First-principles data

Calculations on cubic Y₃Co₄Ga₄ (#217) with DFT (r2SCAN) yield an average Y Bader charge of 1.60 e, an average Co Bader charge of -0.57 e and an average Ga Bader charge of -0.63 e.

Calculations on orthorhombic Sr₅Ca₂Sn₃N₂ (#65) with DFT (r2SCAN) yield a ρ × λ (worst axis) of 617 ×10⁻¹⁶ Ω m².

With r2SCAN+U, we obtain for MnSO4 (F-43m) a magnetic moment of 0.00 μB/atom.

Calculations on monoclinic CsCrP₂Se₂S₅ (#5) with r2SCAN+rVV10 yield an average spin moment per Cr atom including induced moments of 3 Bohr magnetons.

With DFT (r2SCAN), we obtain for beta-lithium aluminide a nearest-neighbour Li–Al distance of 2.75 Å and a minimum Li–Li interatomic distance of 2.75 Å.

Calculations on orthorhombic BiInO₃ (bismuth indate) (#33) with DFT (r2SCAN) yield an average Bi Bader charge of 1.91 e, an average In Bader charge of 1.95 e and an average O Bader charge of -1.29 e.

With DFT (r2SCAN), we obtain for orthorhombic Sc₃Ni₂Ga₉ (#71) a wavelength of the reflectance dip of 410 nm and a reflectance R(λ_dip) of 52 %.

With r2SCAN+rVV10, we obtain for monoclinic TaNi₂Se₂S (#11) a mean imaginary part of the interband dielectric function from 800 to 2500 nm of 9.7.

With DFT (r2SCAN), we obtain for rhombohedral MgPd₄GaAl₂ (#166) a zz component of the Mg electric-field-gradient tensor in its principal axis system of 0.04 ×10²¹ V/m², a Mg quadrupolar asymmetry parameter ηQ of 0.00, a magnitude of the Mg quadrupole coupling constant of 0.208 MHz, a highest nuclear quadrupole resonance frequency of magnesium of 0.062 MHz, a zz component of the Ga electric-field-gradient tensor in its principal axis system of -1.05 ×10²¹ V/m² and a Ga quadrupolar asymmetry parameter ηQ of 0.00.

With DFT (r2SCAN), we obtain for orthorhombic RuSe₂ (ruthenium diselenide) (#58) an average Ru Bader charge of 0.43 e and an average Se Bader charge of -0.21 e.

With DFT (r2SCAN), we obtain for tetragonal Mg₃Pd₂Cu (#123) a density of states at the Fermi energy of 0.34 per eV per atom.

With r2SCAN+rVV10, we obtain for triclinic C₁₅H₁₃N₃OS₂ (#2) a mean Bader atomic volume of carbon of 9.9 Å3, a mean Bader atomic volume of hydrogen of 6.2 Å3, a mean Bader atomic volume of oxygen of 18.6 Å3, a mean Bader atomic volume of nitrogen of 15.2 Å3 and a mean Bader atomic volume of sulfur of 26.6 Å3.